Simulation summary

crystal, symmetry, method, result
ordered LaCuSn0.5Si0.5, #187, r²SCAN, interband ε2 (0.5 eV) 12; interband ε2 (0.75 eV) 23; interband ε2 (1 eV) 32; interband ε2 (1.25 eV) 33; interband ε2 (1.5 eV) 18; interband ε2 (2 eV) 13
LaPd7, Fm-3m, r²SCAN, interband ε2 (3 eV) 12; interband ε2 (5 eV) 12
Ni6MgSi4, #187, r²SCAN, interband ε2 (3 eV) 11; interband ε2 (5 eV) 9.2
Y4BiN3, P63/mmc, r²SCAN, interband ε2 (0.5 eV) 34; interband ε2 (0.75 eV) 31; interband ε2 (1 eV) 21; interband ε2 (1.25 eV) 16; interband ε2 (1.5 eV) 13; interband ε2 (2 eV) 4.0
PrNi9Si2, I41/amd, r²SCAN, interband ε2 (3 eV) 10; interband ε2 (5 eV) 6.3
GaAuRh2, #123, r²SCAN, interband ε2 (0.5 eV) 46; interband ε2 (0.75 eV) 31; interband ε2 (1 eV) 28; interband ε2 (1.25 eV) 23; interband ε2 (1.5 eV) 22; interband ε2 (2 eV) 20
Ba2Ga3Sn, Fmmm, r²SCAN, interband ε2 (0.5 eV) 40; interband ε2 (0.75 eV) 17; interband ε2 (1 eV) 12; interband ε2 (1.25 eV) 13; interband ε2 (1.5 eV) 22; interband ε2 (2 eV) 16
AuPd6Ta, #123, r²SCAN, interband ε2 (3 eV) 18; interband ε2 (5 eV) 6.4
MoNbB3, #63, r²SCAN, interband ε2 (0.5 eV) 68; interband ε2 (0.75 eV) 69; interband ε2 (1 eV) 64; interband ε2 (1.25 eV) 54; interband ε2 (1.5 eV) 39; interband ε2 (2 eV) 21
BaPt3P3, Pm-3n, r²SCAN, interband ε2 (0.5 eV) 49; interband ε2 (0.75 eV) 27; interband ε2 (1 eV) 18; interband ε2 (1.25 eV) 16; interband ε2 (1.5 eV) 18; interband ε2 (2 eV) 26
Hf2ScYN4, #74, r²SCAN, interband ε2 (0.5 eV) 13; interband ε2 (0.75 eV) 4.2; interband ε2 (1 eV) 2.0; interband ε2 (1.25 eV) 1.1; interband ε2 (1.5 eV) 0.71; interband ε2 (2 eV) 0.36
Hf6CO, #12, r²SCAN, interband ε2 (0.5 eV) 42; interband ε2 (0.75 eV) 30; interband ε2 (1 eV) 29; interband ε2 (1.25 eV) 29; interband ε2 (1.5 eV) 25; interband ε2 (2 eV) 20